{"compound": "Sr₂YTaO₆", "space_group": "I4/m", "method": "PBEsol, harmonic", "lowest zone-centre optic phonon wavenumber calculated with PBEsol (negative when imaginary) [1/cm]": -97, "highest Γ-point phonon frequency without LO-TO splitting (PBEsol) [1/cm]": 811, "min ωph(q) over cell-doubling q (PBEsol, < 0 if imaginary) [1/cm]": -74, "most negative imaginary-mode wavenumber calculated with the PBEsol functional (0 if none) [1/cm]": -97, "maximum phonon frequency (PBEsol) [1/cm]": 812}
{"compound": "CsRbSn₂I₆", "space_group": "Fm3̄m", "method": "PBEsol, harmonic", "lowest zone-centre optic phonon wavenumber calculated with PBEsol (negative when imaginary) [1/cm]": -25, "highest Γ-point phonon frequency without LO-TO splitting (PBEsol) [1/cm]": 121, "min ωph(q) over cell-doubling q (PBEsol, < 0 if imaginary) [1/cm]": -23, "most negative imaginary-mode wavenumber calculated with the PBEsol functional (0 if none) [1/cm]": -25, "maximum phonon frequency (PBEsol) [1/cm]": 144}